Computed values

Crystal, Case, Method, Remark, Surface-normal component of the infrared intensity per cell [km/mol]
α-cristobalite SiO2(101) slab bearing 4.9 single silanols (≡Si-OH) per square nanometer of surface, "band of the O-H stretch of weakly hydrogen-bonded OH bonded to Si (one mode per cell) at the reacting site after the step O-H* + SiH3(NiPr2) → O-SiH3* + HNiPr2, 1.6 nm² surface cell", rev-vdW-DF2, not checked against measurements; the product may have lower forms, 1.4
bare Si(001) slab with the (2×1) reconstruction, "band of the antisymmetric P-H stretch of PH2 bonded to Ge (one mode per cell) at the reacting site after the step PH3(g) → PH2* + H* (at the two atoms of one dimer (bare Ge and bare Ge)), 2.4 nm² surface cell", r2SCAN+rVV10, "not checked against measurements; this method's intensities are noisy on Si and Ge, and weak ones by twofold or more; the product may have lower forms", 2.7